Calculated properties

## hP12-WB2 (space group P63/mmc), vanadium substitutional on W, 1 in every 16 substituted
PET-OMat-S (machine-learned potential) results
ΔE_sub: -1.15 eV

## Sc12ZrIn3 (space group P4/mmm), Sn substitutional on In (site 2 of 2), 1 in every 6 substituted
PET-MAD-S 1.6 (machine-learned potential) results
ΔE_sub: -0.61 eV

## BaCoGa4 (space group Pmma), Au substitutional on Co, 1 in every 4 substituted
DFT (LDA) results
remark: doubtful: it includes the strain energy of another functional's geometry
ΔE_sub: 0.21 eV

## Sr7In3O2 (space group P2/m), Sn substituting for In (next to 2 In and 10 Sr), 1 in 6
DFT-r2SCAN results
ΔE_sub: -0.51 eV

## Sr3Au4Cu2 (space group C2/m), Ag substitutional on Cu, 1 in every 6 substituted
DFT-r2SCAN results
ΔE_sub: -0.17 eV

## CsK2Sb (space group Fm-3m), As substitutional on Sb, 1 in every 8 substituted
SevenNet-l3i5 (machine-learned potential) results
ΔE_sub: 0.50 eV

## TaNb4VN6 (space group R3), Ti substitutional on vanadium, 1 in every 4 substituted
DFT-HSE06 results
ΔE_sub: -1.18 eV

## La2Ag3CuAl4 (space group C222), Ba substituting for La, 1 in 6
r2SCAN+SOC results
remark: doubtful: it includes the strain energy of another functional's geometry
ΔE_sub: 1.11 eV

## Sr2Pd4P3Sb (space group P-4m2), Sn substituting for Sb, 1 in 4
WC results
remark: doubtful: it includes the strain energy of another functional's geometry
ΔE_sub: -0.04 eV

## GeS2 (space group P42/nmc), I substitutional on S, 1 in every 16 substituted
DFT (LDA) results
remark: doubtful: it includes the strain energy of another functional's geometry
ΔE_sub: 1.08 eV

## Ba2SrGa (space group P4/mmm), La substituting for Ba, 1 in 16
r2SCAN+SOC results
remark: doubtful: it includes the strain energy of another functional's geometry
ΔE_sub: 0.03 eV

## In6AlAs6Sb (space group Cm), Si substitutional on As (site 2 of 6), 1 in every 18 substituted
BEEF-vdW results
ΔE_sub: 1.43 eV

## L12 FePd3 (space group Pm-3m), Mn substituting for Fe, 1 in 8
DFT-PBEsol results
ΔE_sub: -0.58 eV

## Rh3Bi2S2 (space group I213), Br substitutional on S, 1 in every 8 substituted
DFT-r2SCAN results
ΔE_sub: 0.70 eV

## Au2In (space group Cmc21), Cd substitutional on In, 1 in every 12 substituted
DFT-HSE06 results
remark: doubtful
ΔE_sub: 0.13 eV

## ordered Sc0.5Al0.5N (space group Pm), Ga substitutional on Al (site 3 of 4), 1 in every 8 substituted
DFT-r2SCAN results
ΔE_sub: 1.95 eV

## Nb3Mo4 (space group R-3), Ta substitutional on Nb, 1 in every 12 substituted
r2SCAN+SOC results
remark: doubtful: it includes the strain energy of another functional's geometry
ΔE_sub: -0.16 eV

## NaCl-type ThC, P substitutional on C, 1 in every 16 substituted
SevenNet-0 (machine-learned potential) results
ΔE_sub: -2.06 eV

## BaZnSn2 (space group C2/c), Cu substitutional on Zn, 1 in every 8 substituted
AM05 results
remark: doubtful: it includes the strain energy of another functional's geometry
ΔE_sub: 0.03 eV

## CaScSe2 (space group P4/mmm), Na substitutional on Ca, 1 in every 8 substituted
SCAN+rVV10 results
remark: doubtful: it includes the strain energy of another functional's geometry
ΔE_sub: 0.81 eV

## Ta4WSe10, Sb substitutional on Ta (site 4 of 4) in a sheet, 1 in every 8 substituted
r2SCAN+SOC results
remark: doubtful: it includes the strain energy of another functional's geometry
ΔE_sub: 3.47 eV

## SrCa2Pt9 (space group R-3m), Ta substitutional on Sr, 1 in every 4 substituted
vdW-DF2 results
remark: doubtful: it includes the strain energy of another functional's geometry
ΔE_sub: 2.42 eV

## Pd7In (space group Fm-3m), Ga substitutional on In, 1 in every 4 substituted
DFT-PBEsol results
ΔE_sub: -0.17 eV

## SrCoGa5 (space group P4/mmm), La substitutional on Sr, 1 in every 4 substituted
DFT-r2SCAN results
ΔE_sub: -1.29 eV

## BaTa2O6 (space group C2/m), W substituting for Ta, 1 in 12
SOGGA results
remark: doubtful: it includes the strain energy of another functional's geometry
ΔE_sub: 3.65 eV

## UNi4Zn (space group F-43m), Hf substitutional on U, 1 in every 4 substituted
DFT-r2SCAN results
ΔE_sub: -1.14 eV

## CaSnN2 (space group I-42d), O substituting for N, 1 in 16
MACE-MPA-0+D3(BJ) (machine-learned potential) results
ΔE_sub: -2.21 eV

## V6AlGe (space group Pm-3), As substitutional on Ge, 1 in every 4 substituted
BEEF-vdW results
remark: doubtful: it includes the strain energy of another functional's geometry
ΔE_sub: -0.44 eV

## Mg2B (space group C2/m), P substitutional on B, 1 in every 18 substituted
PET-OMAD-S (machine-learned potential) results
ΔE_sub: 0.22 eV

## Ac2PH2Br (space group P-3m1), Te substitutional on Br, 1 in every 4 substituted
r2SCAN+D3(BJ)-ATM+SOC results
ΔE_sub: 2.13 eV

## Sr2CaCu2 (space group P4/mbm), Cd substitutional on Ca, 1 in every 6 substituted
DFT-HSE06 results
ΔE_sub: -0.34 eV

## Zn2SnSiN4 (space group Pmn21), Ga substituting for Si, 1 in 4
SevenNet-0 (machine-learned potential) results
ΔE_sub: 2.97 eV